r2SCAN ΔSCF on r2SCAN+rVV10 geometries gives a C atom (in C4H10BO2; bonded to 2 H, O and C; one of 2 alike) of the adsorbed product of the step O-H* + B(OEt)3 → O-B(OEt)2* + EtOH on α-cristobalite SiO2(101) with 4.9 single silanols per nm² (coverage 0.61 per nm²) (remark: its lab check passed, but had no case like this; the product may have lower forms) a C 1s core-level binding energy (CLBE, from the surface's pre-adsorption vacuum level, aligned to one measured peak) of 291.92 eV. r2SCAN ΔSCF on r2SCAN+rVV10 geometries gives a C atom (bonded to 3 H and N; C-N 1.48 Å; one of 2 alike) of intact adsorbed AlH3(NMe3) on 0.25 ML O(fcc)/Ir(111)-(2×2) (coverage 0.98 per nm²) (remark: its lab check passed, but had no case like this; at best metastable, as a reacted form is lower) a C 1s binding energy (referenced to the Fermi level, calibrated to one measured line) of 284.87 eV. PBEsol ΔSCF on r2SCAN+rVV10 geometries gives a C atom (bonded to H, 2 C and Ru; one of 4 alike) of intact adsorbed tricarbonyl(1,3-cyclohexadiene)ruthenium on hydroxylated m-ZrO<sub>2</sub>(-111) at a bridging OH coverage of 4.5 nm⁻² (coverage 0.75 per nm²) (remark: its lab check passed, but had no case like this) a C 1s core-level binding energy (CLBE, from the surface's pre-adsorption vacuum level, aligned to one measured peak) of 289.80 eV. PBEsol ΔSCF on r2SCAN+rVV10 geometries gives a C atom (bonded to 3 H and C) of intact adsorbed HexSH on hydroxyl-covered anatase TiO<sub>2</sub>(001) with a terminal OH density of 4.7 × 10¹⁴ cm⁻² (coverage 0.78 per nm²) (remark: its lab check passed, but had no case like this; the real surface's full reconstruction is left out) a C 1s core-level binding energy (CLBE, from the surface's pre-adsorption vacuum level, aligned to one measured peak) of 289.76 eV. PBEsol ΔSCF on r2SCAN+rVV10 geometries gives a C atom (bonded to 2 H, C and Al, and to Hf of the surface) of intact adsorbed AlEt3 on bare, unpassivated (001) surface of the monoclinic polymorph of HfO<sub>2</sub> (coverage 0.95 per nm²) (remark: its lab check passed, but had no case like this; the surface is metastable, as it has a lower form; at best metastable, as a reacted form is lower) a C 1s core-level binding energy (CLBE, from the surface's pre-adsorption vacuum level, aligned to one measured peak) of 289.43 eV. PBEsol ΔSCF on r2SCAN+rVV10 geometries predicts that a C atom (bonded to O and 2 C) of intact adsorbed phenol on bare RuAl(110) (coverage 1.00 per nm²) (remark: its lab check passed, but had no case like this) has a C 1s binding energy (referenced to the Fermi level, calibrated to one measured line) of 285.87 eV. PBEsol ΔSCF on r2SCAN+rVV10 geometries predicts that a C atom (in CF; bonded to F, and to 4 W of the surface) of reacted CF2 (split into CF (on W) and F (on W)) on bare W(110) (coverage 0.88 per nm²) (remark: its lab check passed, but had no case like this; other products may be lower) has a C 1s binding energy (referenced to the Fermi level, calibrated to one measured line) of 284.82 eV. r2SCAN ΔSCF on r2SCAN+rVV10 geometries gives a C atom (in C2H5Al; bonded to 2 H and Al, and to 2 Ta of the surface) of reacted AlMe2Cl (split into C2H5Al (on Ta), H (on Ta) and Cl (on Ta)) on clean Ta(110) surface (coverage 0.81 per nm²) (remark: its lab check passed, but had no case like this; other products may be lower) a C 1s binding energy (referenced to the Fermi level, calibrated to one measured line) of 283.14 eV. r2SCAN ΔSCF on r2SCAN+rVV10 geometries gives a C atom (bonded to H, 2 C and Ru; one of 3 alike) of intact adsorbed RuCp2 on bare C54-TiSi2(001) (coverage 0.64 per nm²) (remark: its lab check passed, but had no case like this; the thin slab distorts; the surface is metastable, as it has a lower form; partly dissociated, with a bond stretched by over 18%; a bond of the surface opens) a C 1s binding energy (referenced to the Fermi level, calibrated to one measured line) of 284.20 eV. PBEsol ΔSCF on r2SCAN+rVV10 geometries gives a C atom (bonded to 2 H and C, and to 2 Co of the surface; one of 2 alike) of intact adsorbed C2H4 on clean Co(0001) surface (coverage 1.19 per nm²) a C 1s binding energy (referenced to the Fermi level, calibrated to one measured line) of 284.24 eV. r2SCAN ΔSCF on r2SCAN+rVV10 geometries predicts that a C atom (in C2H3O2; bonded to 3 H and C) of reacted acetic acid (split into C2H3O2 (on Zn) and H (on O)) on hydroxylated wurtzite ZnO(10-10) with 3.0 terminal OH, 3.0 bridging OH and 3.0 H<sub>2</sub>O per nm² (coverage 0.75 per nm²) (remark: other products may be lower) has a C 1s core-level binding energy (CLBE, from the surface's pre-adsorption vacuum level, aligned to one measured peak) of 290.16 eV. RPBE ΔSCF on r2SCAN+rVV10 geometries predicts that a C atom (in C5HF4O2; bonded to 2 F and C; one of 2 alike) of reacted hexafluoroacetylacetone (enol) (split into C5HF4O2 (on Ti), 2 × F (on Ti) and H (on Ti)) on clean Ti(0001) surface (coverage 0.84 per nm²) (remark: its lab check passed, but had no case like this; other products may be lower) has a C 1s binding energy (referenced to the Fermi level, calibrated to one measured line) of 288.20 eV.